| Crystal | Case | Functional | Remark | Peak energy of the O K-edge absorption (5th of 5 peaks) [eV] |
|---|---|---|---|---|
| amorphous InGaZnO4 with a low mass density of 5.53 g cm⁻³ | O atom (neighbours Ga at 1.88 Å (which has 4 O), In at 2.04 Å (4 O), In at 2.07 Å (5 O); 2.35 Å from the defect) at an O vacancy (charge +2; the missing O was bonded to 2 In and 1 Ga; nearest metals In at 2.1 Å, In at 2.5 Å, Ga at 2.6 Å, Ga at 3.2 Å and Zn at 3.6 Å), smeared by 1 eV, energy axis anchored to the peak position measured for ZnO | r2SCAN with a full core hole | such values missed their lab check; a learned potential made the glass; includes a lasting rearrangement of the glass | 544.7 |
| a-In–Ga–Zn–O with cation ratio In:Ga:Zn = 1:4:1 | O atom (neighbours Ga at 1.82 Å (which has 4 O), Zn at 2.00 Å (4 O), In at 2.12 Å (6 O)), pristine, quenched model 6, 1 eV broadening, energies calibrated against the measured ZnO peak | r2SCAN with half a core hole | such values missed their lab check; a learned potential made the glass | 545.1 |
| amorphous gallium zinc oxide with an atomic Ga:Zn ratio of 1:5 | O atom (neighbours Zn at 1.93 Å (which has 4 O), Zn at 1.95 Å (3 O), Ga at 1.96 Å (4 O), Zn at 1.97 Å (4 O); 2.86 Å from the defect) at an O vacancy (charge +2; the missing O was bonded to 4 Zn; nearest metals Zn at 2.4 Å, Zn at 2.5 Å, Zn at 2.5 Å, Zn at 2.7 Å and Zn at 3.6 Å), smeared by 1 eV, energy axis anchored to the peak position measured for ZnO | LAK with a full core hole on r2SCAN geometries | such values missed their lab check; a learned potential made the glass | 546.7 |